Computed values

LDA (CP2K, on a learned potential's structure) run on a Σ5(210) grain boundary in Cu with O for its roomy atom and its tight atom taken out finished: resistance-area product = 1.156 fΩ m²
CCSD(T) at the basis limit run on F2(H3SiO)Si-OCF3 (COF2 elimination) finished: activation energy E_a = 1.473 eV, energy change of the reaction = -0.155 eV